{"formula": "the aqueous cleavage of the Si-N bond of Si(CH3)(OH)2-NHSiH3 (a cluster model of SiCN) by F⁻ with NH4⁺", "case": "3 further explicit waters, etchant at 1 mol/L, its parts already together, associative path", "xc": "ωB97M-V/C-PCM//B3LYP-D4", "remark": "this method missed its lab check; the change with temperature is unreliable; ωB97M-V's Si-N barriers are far below those from measured etch rates", "log10 of the Eyring rate constant per bond (s⁻¹) at 80 °C and 1 M preassociated etchant": 1.8}